Calculated properties

a shorted capacitor of wurtzite Al0.67Sc0.33N (0001) on Mo(110) and under Ru(0001), 8 cation planes thick, ordered alloy with zigzag chains of the rarer cation, bcc Mo and hcp Ru strained to fit the film, abrupt single-domain model, at the top electrode by r2SCAN+rVV10 (remark: this method missed its lab check; includes any change in the interface's bonding) → electron barrier change ΔΦn upon polarization switching (away from the electrode minus toward it) -0.03 eV, effective electrode screening length (λ_eff) -0.001 Å
Mo/o-ZrO2/Mo stack in short circuit ((001)-oriented Pca2_1 film, (110)-oriented metal), 8 cation planes thick, bcc Mo strained to fit the film, abrupt single-domain model, polarization counted from cubic fluorite, with 1/2 O added for each outermost cation at its top interface, at the top electrode by RPBE on r2SCAN+rVV10 geometries (remark: the same calculation in r2SCAN+rVV10 missed its lab check; includes any change in the interface's bonding) → electron barrier change ΔΦn upon polarization switching (away from the electrode minus toward it) -0.12 eV
shorted capacitor of polar (Pca21) Hf0.5Zr0.5O2 (001) on Ti-ended TiN(111) and under Au(111), 8 cation planes thick, ordered alloy, rock-salt TiN and fcc Au strained to fit the film, abrupt single-domain model, polarization counted from cubic fluorite, at the top electrode by PBEsol with a finer k-mesh on r2SCAN+rVV10 geometries (remark: the same calculation in r2SCAN+rVV10 missed its lab check; an electrode reconstructed; includes any change in the interface's bonding) → electron barrier change ΔΦn upon polarization switching (away from the electrode minus toward it) -1.04 eV
wurtzite Al0.67Sc0.33N(0001) capacitor with short-circuited Mo(110) electrodes, 8 cation planes thick, ordered alloy with zigzag chains of the rarer cation, bcc Mo strained to fit the film, single domain, with Ti in place of the metal of the electrode's first plane at its top interface, at the top electrode by r2SCAN+rVV10 (remark: this method missed its lab check; an interface reacted; includes any change in the interface's bonding) → electron barrier change ΔΦn upon polarization switching (away from the electrode minus toward it) -0.37 eV, effective electrode screening length (λ_eff) -0.015 Å
ferroelectric Pca2_1 HfO2(001) film sandwiched between Ti-terminated TiN(111) electrodes under short-circuit conditions, 8 cation planes thick, rock-salt TiN strained to fit the film, abrupt single-domain model, polarization counted from cubic fluorite, with 1/2 F added for each outermost cation at its top interface, at the bottom electrode by TASK on r2SCAN+rVV10 geometries (remark: the same calculation in r2SCAN+rVV10 missed its lab check; includes any change in the interface's bonding) → electron barrier change ΔΦn upon polarization switching (away from the electrode minus toward it) -0.19 eV
WZ AlN(0001) between (0001)-oriented ruthenium plates with no voltage across them, 8 cation planes thick, hcp Ru strained to fit the film, abrupt single-domain model, with 2/3 N added for each outermost cation at its top interface, at the bottom electrode by r2SCAN+rVV10 (remark: this method missed its lab check; includes any change in the interface's bonding) → electron barrier change ΔΦn upon polarization switching (away from the electrode minus toward it) -0.03 eV, effective electrode screening length (λ_eff) -0.001 Å
Mo/o-Hf0.5Zr0.5O2/Mo stack in short circuit ((001)-oriented Pca2_1 film, (110)-oriented metal), 8 cation planes thick, ordered alloy, bcc Mo strained to fit the film, single domain, polarization counted from cubic fluorite, with In in place of all the outermost cations and 1/2 O removed for each outermost cation at its top interface, at the top electrode by RPBE on r2SCAN+rVV10 geometries (remark: the same calculation in r2SCAN+rVV10 missed its lab check; an interface reacted; includes any change in the interface's bonding) → electron barrier change ΔΦn upon polarization switching (away from the electrode minus toward it) 0.93 eV
W/o-Hf0.5Zr0.5O2/W stack in short circuit ((001)-oriented Pca2_1 film, (110)-oriented metal), 8 cation planes thick, ordered alloy, bcc W strained to fit the film, abrupt single-domain model, polarization counted from cubic fluorite, with V in place of all the outermost cations and 1/2 O added for each outermost cation at its top interface, at the top electrode by r2SCAN+rVV10 (remark: this method missed its lab check; sensitive to spin; includes any change in the interface's bonding) → electron barrier change ΔΦn upon polarization switching (away from the electrode minus toward it) -0.49 eV, effective electrode screening length (λ_eff) -0.036 Å
a shorted capacitor of polar (Pca21) Hf0.5Zr0.5O2 (111) between Rh(111) electrodes, 10 cation planes thick, ordered alloy, fcc Rh strained to fit the film, abrupt single-domain model, polarization counted from cubic fluorite by PBEsol with a finer k-mesh on r2SCAN+rVV10 geometries (remark: the same calculation in r2SCAN+rVV10 missed its lab check; includes any change in the interface's bonding) → electron barrier change ΔΦn upon polarization switching (away from the electrode minus toward it) -0.09 eV
a shorted capacitor of polar (Pca21) HfO2 (001) between Ta-ended TaC(111) electrodes, 8 cation planes thick, rock-salt TaC strained to fit the film, abrupt single-domain model, polarization counted from cubic fluorite by PBEsol with a finer k-mesh on r2SCAN+rVV10 geometries (remark: the same calculation in r2SCAN+rVV10 missed its lab check; includes any change in the interface's bonding) → electron barrier change ΔΦn upon polarization switching (away from the electrode minus toward it) -0.77 eV
shorted capacitor of polar (Pca21) Hf0.5Zr0.5O2 (001) on Ti-ended TiN(111) and under Ta(110), 8 cation planes thick, ordered alloy, rock-salt TiN and bcc Ta strained to fit the film, abrupt single-domain model, polarization counted from cubic fluorite, at the top electrode by spin-polarized r2SCAN+rVV10 on geometries relaxed without spin (remark: the same calculation in r2SCAN+rVV10 missed its lab check; includes any change in the interface's bonding) → electron barrier change ΔΦn upon polarization switching (away from the electrode minus toward it) -0.67 eV
ferroelectric Pca2_1 Hf0.5Zr0.5O2(001) film sandwiched between O-terminated RuO2(100) electrodes under short-circuit conditions, 8 cation planes thick, ordered alloy, rutile RuO2 strained to fit the film, abrupt single-domain model, polarization counted from cubic fluorite, with 1/2 N added for each outermost cation at its top interface, at the top electrode by RPBE on r2SCAN+rVV10 geometries (remark: the same calculation in r2SCAN+rVV10 missed its lab check; sensitive to spin; includes any change in the interface's bonding) → electron barrier change ΔΦn upon polarization switching (away from the electrode minus toward it) 0.01 eV
wurtzite Al0.67Sc0.33N(0001) grown on Pt(111) and capped with W(110), under short-circuit conditions, 8 cation planes thick, ordered alloy with zigzag chains of the rarer cation, fcc Pt and bcc W strained to fit the film, abrupt single-domain model, at the top electrode by RPBE on r2SCAN+rVV10 geometries (remark: the same calculation in r2SCAN+rVV10 missed its lab check; an electrode reconstructed; includes any change in the interface's bonding) → electron barrier change ΔΦn upon polarization switching (away from the electrode minus toward it) -0.39 eV
Pca2_1 Hf0.5Zr0.5O2(001) ferroelectric capacitor with Si-terminated CoSi2(001) electrodes under short-circuit boundary conditions, 8 cation planes thick, ordered alloy, fluorite-type CoSi2 strained to fit the film, abrupt single-domain model, polarization counted from cubic fluorite, with 1/2 O added for each outermost cation at its top interface, at the bottom electrode by LDA on r2SCAN+rVV10 geometries (remark: the same calculation in r2SCAN+rVV10 missed its lab check; the electrode is strained by up to 5.1%; includes any change in the interface's bonding) → electron barrier change ΔΦn upon polarization switching (away from the electrode minus toward it) -0.24 eV
TiB2(0001)/w-Ga0.67Sc0.33N(0001)/TiB2(0001) junction in short circuit with Ti termination of both electrodes, 8 cation planes thick, ordered alloy with zigzag chains of the rarer cation, AlB2-type TiB2 strained to fit the film, single domain by spin-polarized r2SCAN+rVV10 on geometries relaxed without spin (remark: the same calculation in r2SCAN+rVV10 missed its lab check; the electrode is strained by up to 5.3%; an interface reacted; rough, as the potential in the film isn't linear; includes any change in the interface's bonding) → electron barrier change ΔΦn upon polarization switching (away from the electrode minus toward it) -0.40 eV
short-circuited TiN(111)/wz-AlN(0001)/TiN(111) heterostructure with each electrode terminated by its Ti plane, 8 cation planes thick, rock-salt TiN strained to fit the film, abrupt single-domain model, with 1 N added for each outermost cation at its top interface, at the bottom electrode by RPBE on r2SCAN+rVV10 geometries (remark: the same calculation in r2SCAN+rVV10 missed its lab check; an electrode reconstructed; includes any change in the interface's bonding) → electron barrier change ΔΦn upon polarization switching (away from the electrode minus toward it) -0.41 eV
Ni(001)/Pca2_1-Hf0.5Zr0.5O2(001)/Ni(001) junction in short circuit, 10 cation layers thick, ordered alloy, fcc Ni strained to match the film, abrupt interfaces, single domain, polarization relative to cubic fluorite by r2SCAN+rVV10 (remark: this method missed its lab check; includes any change in the interface's bonding) → electron barrier change ΔΦn upon polarization switching (away from the electrode minus toward it) -0.48 eV, effective electrode screening length (λ_eff) -0.036 Å
wurtzite Al0.67Sc0.33N(0001) grown on W(110) and capped with Al(111), under short-circuit conditions, 8 cation planes thick, ordered alloy with zigzag chains of the rarer cation, bcc W and fcc Al strained to fit the film, abrupt single-domain model, at the top electrode by TASK on r2SCAN+rVV10 geometries (remark: the same calculation in r2SCAN+rVV10 missed its lab check; an electrode reconstructed; includes any change in the interface's bonding) → electron barrier change ΔΦn upon polarization switching (away from the electrode minus toward it) -0.20 eV
wurtzite Ga0.67Sc0.33N(0001) capacitor with short-circuited Ir(111) electrodes, MFM stack with abrupt interfaces, single-domain FE of 8 cation layers, lower-fraction cation in ordered zigzag chains, FCC iridium strained to the FE lattice by RPBE on r2SCAN+rVV10 geometries (remark: the same calculation in r2SCAN+rVV10 missed its lab check; includes any change in the interface's bonding) → electron barrier change ΔΦn upon polarization switching (away from the electrode minus toward it) -0.47 eV
Pt(111)/Pca2_1-Hf0.5Zr0.5O2(111)/Pt(111) junction in short circuit, 6 cation planes thick, ordered alloy, fcc Pt strained to fit the film, abrupt single-domain model, polarization counted from cubic fluorite, with Ta in place of all the outermost cations and 1/2 O added for each outermost cation at its top interface, at the top electrode by PBEsol on r2SCAN+rVV10 geometries (remark: the same calculation in r2SCAN+rVV10 missed its lab check; an electrode reconstructed; includes any change in the interface's bonding) → electron barrier change ΔΦn upon polarization switching (away from the electrode minus toward it) -0.19 eV
ferroelectric Pca2_1 Hf0.5Zr0.5O2(001) film sandwiched between Ti-terminated TiN(111) electrodes under short-circuit conditions, 8 cation planes thick, ordered alloy, rock-salt TiN strained to fit the film, abrupt single-domain model, polarization counted from cubic fluorite, with 1/6 O removed for each outermost cation at its top interface, at the top electrode by spin-polarized r2SCAN+rVV10 on geometries relaxed without spin (remark: the same calculation in r2SCAN+rVV10 missed its lab check; a band edge is near the Fermi level in r2SCAN+rVV10, so carriers may spill into the film; electrons in the film probably pin an interface's barrier; includes any change in the interface's bonding) → electron barrier change ΔΦn upon polarization switching (away from the electrode minus toward it) 0.54 eV
a shorted capacitor of polar (Pca21) ZrO2 (001) between VO2-ended SrVO3(001) electrodes, 8 cation planes thick, cubic perovskite SrVO3 strained to fit the film, abrupt single-domain model, polarization counted from cubic fluorite by r2SCAN+rVV10 (remark: this method missed its lab check; the electrode is strained by up to 6.3%; an electrode reconstructed; sensitive to spin; includes any change in the interface's bonding) → electron barrier change ΔΦn upon polarization switching (away from the electrode minus toward it) -1.38 eV, effective electrode screening length (λ_eff) -0.084 Å